First-principles data

| Formula | Space group | Theory | Result |
|---|---|---|---|
| LaSc2Zr | R3m | r²SCAN | unscreened plasma energy of free electrons 3.14 eV; least unscreened plasma energy over polarisations 2.09 eV; lowest plasmon 12.62 eV; plasmonic quality −ε1/ε2 at 633 nm 0.28; sunlight absorbed by an opaque piece 35 %; daylight through a 10 nm film 21 % |
| Ba2Pt3AgBi4 | P-4m2 | r2SCAN+rVV10 | unscreened plasma energy of free electrons 3.69 eV; least unscreened plasma energy over polarisations 2.56 eV; lowest plasmon 11.07 eV; sunlight absorbed by an opaque piece 46 %; daylight through a 10 nm film 36 %; width of hyperbolic range 0.00 eV |